First-principles data

When CdBeS2 (space group I-42d) is calculated with r2SCAN, the heat of formation is -0.98 eV/atom.
When the GeSn (9.375% Sn)/ZnCdSe (81.25% Zn) interface grown on Ge(110) is calculated with HSE06 with spin–orbit coupling (remark: this method failed a lab check: barrier for electrons), the CBO (Zn0.8125Cd0.1875Se relative to Ge0.90625Sn0.09375) is 0.0683 eV.
We ran r2SCAN+rVV10 on the cubic Laves phase ScNi2(111)/trigonal La2O2Se(0001) interface and found that its closest atomic contact across the interface is 2.02 angstrom and its interface dipole Δ is 1.35 eV.
When cubic BaSnO3(100) with a tetragonal Hg2GeSe4(001) overlayer is calculated with r2SCAN+rVV10 with HSE06 band edges, the VBO (Hg2GeSe4 relative to BaSnO3) is 1.06 eV and the CBO (Hg2GeSe4 relative to BaSnO3) is -0.407 eV.
When a Cu3Ni gate electrode on a-SiO2 is calculated with r2SCAN (remark: a learned potential made the glass), the effective gate work function φm,eff is 4.16 eV, the Φm,vac (separated metal slab) is 4.40 eV and the unrelaxed interfacial separation energy per unit area is 0.568 J m⁻².
We ran r2SCAN on NiRu on amorphous HfO2 (remark: a learned potential made the glass) and found that its Φm,vac (separated metal slab) is 4.43 eV and its unrelaxed interfacial separation energy per unit area is 1.91 J m⁻².
We ran HSE06 with spin–orbit coupling on the AlPSb (81.25% Sb)/AlGaSb (93.75% Al) interface grown on InAs(001) and found that its CBO (Al0.9375Ga0.0625Sb relative to AlP0.1875Sb0.8125) is 0.210 eV, its VBO (AlP0.1875Sb0.8125 relative to Al0.9375Ga0.0625Sb) is -0.162 eV, its calculated Eg(AlP0.1875Sb0.8125) is 1.34 eV and its calculated Eg(Al0.9375Ga0.0625Sb) is 1.39 eV.
When cubic CuBr(110) covered by cubic CoAl(110) is calculated with r2SCAN+rVV10 with HSE06 band edges (remark: this method failed a lab check: a barrier's change between two metals on one substrate), the n-SBH is 1.34 eV and the p-SBH is 0.852 eV.
We ran r2SCAN+rVV10 on the cubic AlAs(100)/cubic CaTe(100) interface and found that its W_sep is 0.529 J m⁻², its closest atomic contact across the interface is 2.67 angstrom and its interface dipole Δ is 1.40 eV.
We ran r2SCAN with HSE06 band edges on Ni2Si on ZnTe(110) (remark: this method failed a lab check: a barrier's change between two contacts on one III–V crystal; this method failed a lab check: a barrier's change between two nitrides or other such compounds on Si or Ge) and found that its n-SBH is 1.05 eV and its p-SBH is 0.906 eV.
When Pd2Ir (space group Cmcm, orthorhombic) is calculated with r2SCAN+rVV10, the adhesion energy per unit area on MgO(001) at the r²SCAN+rVV10 level is 1.03 J m⁻², the interface energy γ_int on MgO(001) from r²SCAN+rVV10 is 2.67 J m⁻² and the r2SCAN+rVV10 wetting ratio with MgO(001) is 0.21.
When the C15 YRh2(111)/hexagonal Ru(0001) interface is calculated with r2SCAN+rVV10, the W_sep is 3.90 J m⁻², the closest atomic contact across the interface is 2.50 angstrom and the contact potential difference Φ(YRh2) − Φ(Ru) is -1.46 eV.